Q: What does DFT (r2SCAN) give for monoclinic NiCuAl (Cm, #8) (remark: doubtful: it includes the strain energy of another functional's geometry)?
A: The energy of formation is -0.3 eV per atom.

Q: What does WC give for a (010)-oriented surface of orthorhombic TiNbMo2 (Imm2, #44) (8.8 Å film)?
A: The density of states within about 0.2 eV of the Fermi level is 1.094 states/eV per atom.

Q: What does PET-OMat-S (machine-learned potential) give for rhombohedral ordered Ga0.5Al0.5P0.5Sb0.5 (R3m, #160)?
A: The bulk modulus is 58 GPa.

Task: estimate the PBE+D4 result for rhombohedral ordered CdS0.5Se0.5 (R3m, #160) (remark: doubtful: it includes the strain energy of another functional's geometry).
Answer: energy of formation -0.6 eV per atom